{"compound": "In7Au3La", "space_group": "R-3c", "method": "r2SCAN", "width of hyperbolic range [eV]": 0.00, "mean interband ε2 from 800 to 2500 nm": 64}
{"compound": "CoIr", "space_group": "P-6m2", "method": "r2SCAN", "plasma frequency [eV]": 6.29, "rms Fermi velocity [×10⁵ m/s]": 5.21, "resistivity times mean free path [×10⁻¹⁶ Ω m²]": 7.29, "lowest plasma frequency [eV]": 5.24, "highest plasma frequency [eV]": 6.75, "resistivity times mean free path along best axis [×10⁻¹⁶ Ω m²]": 7.28}
{"compound": "HgAg2GeSe2S2", "space_group": "Fmm2", "method": "r2SCAN+rVV10", "mean electron effective mass [electron masses]": 0.07}
{"compound": "Zr6BeK8Cl20", "space_group": "Fm-3m", "method": "r2SCAN+rVV10", "energy above hull [meV/atom]": 0.0, "cohesive energy [eV/atom]": 4.24, "density [g/cm³]": 2.87}